## Gd1.25Bi0.75Sn2O7 (Fd-3m), random alloy
r2SCAN results
remark: The cell didn't keep the structure that is given, since the atoms of one kind of site moved 0.17 Å together, so its values are those of a distorted form
⟨Gd–O⟩ bond length: 2.47 Å
⟨Bi–O⟩ bond length: 2.54 Å

## Cd₀.₆₂₅Pd₀.₃₇₅Se (P6₃mc, no. 186), random-alloy phase
r2SCAN+rVV10 results
remark: The cell didn't keep the structure that is given, since its atoms moved up to 1.2 Å from their sites, the atoms of one kind of site moved 0.47 Å together and it was strained by 12%, so its values are those of a distorted form
⟨Cd–Se⟩ bond length: 2.67 Å
⟨Pd–Se⟩ bond length: 2.50 Å